Calculated properties

VWSSe<sub>3</sub> (space group P3m1, No. 156), under biaxial strain of +2% in the (0001) plane / PBE+D3(BJ) / strain normal to the (0001) plane -0.718 %
hexagonal boron nitride, under biaxial strain of +1.2% in the (0001) plane / rev-vdW-DF2 / strain normal to the (0001) plane 0.200 %
NaInS<sub>2</sub> (space group R-3m, No. 166), under biaxial strain of +1% in the (0001) plane / GGA-PBEsol / strain normal to the (0001) plane -0.696 %
Hf<sub>3</sub>W<sub>3</sub>Ga<sub>2</sub> (space group R32, No. 155), under biaxial strain of +0.5% in the (0001) plane / GGA-PBE / strain normal to the (0001) plane -0.551 %
C14 Laves phase TiFe<sub>2</sub>, under biaxial strain of -0.8% in the (0001) plane / LDA / strain normal to the (0001) plane 0.713 %
ordered Sn<sub>0.25</sub>Si<sub>0.75</sub> (space group R3m, No. 160), under biaxial strain of +3% in the (0001) plane / GGA-PBEsol / strain normal to the (0001) plane -1.306 %
W<sub>2</sub>MoN<sub>3</sub> (space group P3m1, No. 156), under biaxial strain of +1% in the (0001) plane / GGA-PBE / strain normal to the (0001) plane -0.707 %
InGa<sub>3</sub>Al<sub>2</sub>N<sub>6</sub> (space group P3m1, No. 156), under biaxial strain of +1.5% in the (0001) plane / GGA-PBE / strain normal to the (0001) plane -0.745 %
BiTaSe<sub>4</sub> (space group P-6m2, No. 187), under biaxial strain of -1.5% in the (0001) plane / PBE+D3(BJ) / strain normal to the (0001) plane 0.877 %
Zn<sub>2</sub>SnSiO<sub>6</sub> (space group R3, No. 146), under biaxial strain of -2.4% in the (0001) plane / r²SCAN / strain normal to the (0001) plane 1.763 %
PbZnI4 (space group P3m1), +2.4% biaxial strain in the (0001) plane / PBE+D3(BJ) / strain normal to the (0001) plane -1.706 %
Hf3Ti4N7 (space group R-3m), -0.8% biaxial strain in the (0001) plane / GGA-PBE / strain normal to the (0001) plane 0.626 %
Ta2NbW2C5 (space group R-3m), +1.5% biaxial strain in the (0001) plane / GGA-PBEsol / strain normal to the (0001) plane -1.177 %
SnPt<sub>2</sub>S<sub>6</sub> (space group P-31m, No. 162), under biaxial strain of -1% in the (0001) plane / PBE+D3(BJ) / strain normal to the (0001) plane 1.424 %
WMoS<sub>2</sub>Se<sub>2</sub> (space group P3m1, No. 156), under biaxial strain of +1% in the (0001) plane / PBE+D3(BJ) / strain normal to the (0001) plane -0.356 %
Hf<sub>2</sub>Zr<sub>2</sub>TiN<sub>5</sub> (space group R-3m, No. 166), under biaxial strain of -1% in the (0001) plane / GGA-PBEsol / strain normal to the (0001) plane 0.817 %